compound, space group, case, method, electron affinity [eV], experimental value
trigonal Cs₂LiIrBr₆, P-3m1, "(11-20) surface, 14.9 Å thick", HSE06 hybrid DFT, 3.12, -
triclinic ScSeS, P-1, "(010) surface, 9.6 Å thick", r²SCAN+SOC, 4.08, -
orthorhombic Sn₄OF₆, P2₁2₁2₁, "(010) surface, 10.7 Å thick", r2SCAN meta-GGA, 2.23, -
Ca2MgS3, Immm, "(001) surface, 11.6 Å film", DFT (PBEsol), 1.87, -
rhombohedral InBiSe₂, R3m, "(11-20) surface, 6.3 Å thick", r2SCAN meta-GGA, 3.85, -
tetragonal InSb, P4₂/mnm, "(001) surface, 11.6 Å thick", GAM, 4.23, "InSb (zincblende, F-43m): electron affinity = 4.72 eV (300 K)"
rhombohedral YAgOSe, R-3m, "(11-20) surface, 3.9 Å thick", DFT (PBEsol), 3.87, -
In2S3, Pbam, "sheet, 2 layers", rVV10, 5.09, -